Simulation summary

We ran PET-OMat-S (machine-learned potential) on Au$_2$CoMg$_3$ in No. 123 and found that its elastic constant C44 is 54.82 GPa, its Poisson's ratio (Hill average) is 0.333, its longitudinal speed of sound in a polycrystal is 3.779 km/s, its transverse speed of sound in a polycrystal is 1.892 km/s and its elastic Debye temperature is 247.7 K.